Computed values

amorphous LaAlO3, reaction Al-O + HCl → Al-Cl + H-O of one molecule with one Al-O bond, at one 1.74 Å bond picked for a low transition state, with the attacked Al bonded to 4 O, and the leaving O to 2 Al and 1 La at angles of 114° and 139° to the bond; rev-vdW-DF2 on r2SCAN+rVV10 geometries (remark: the same calculation in r2SCAN+rVV10 missed its lab check on reaction energies; a learned potential made the glass; other bonds change too; the search is unsure in glasses with a metal; the molecule falls apart with no barrier; the attacked bond doesn't fully break); ΔEr with respect to the isolated gas molecule and the empty glass host (exothermic if < 0) -0.62 eV
Si(110) capped by a monolayer of H, one on each topmost Si, etch step (*Si)(*SiH)Si(OH)2 + OH(g) → (*SiH)Si(OH)3 + *Si• (OH• breaking the Si-Si back bond; once the site has reacted with 1 H2O), simulation cell with a 1.25 nm² cross-section parallel to the surface; r2SCAN+rVV10 (remark: not checked against measurements); ΔE from the separated reactants to the product -3.53 eV
Ge(111), with one H on each top Ge atom, etch step (*Ge)3GeH + Cl2(g) → (*Ge)2GeHCl + *GeCl (Cl2 breaking the Ge-Ge back bond), 1.25 nm² cell; RPBE//r2SCAN+rVV10 (remark: not checked against measurements; a ligand bridges two atoms, which the equation doesn't show; other bonds change too); reaction energy ΔEr (product relative to isolated reactants) -0.28 eV
formation of HCO* and OH* from HCOOH* on rhodium (111) precovered with CH2CHCH2 at an areal density of 3.0 × 10¹⁴ cm⁻², 1.01 nm² of surface per periodic cell; optB88-vdW//rev-vdW-DF2 (remark: not checked against measurements); surface reaction energy ΔE, each adsorbate in its own cell -0.10 eV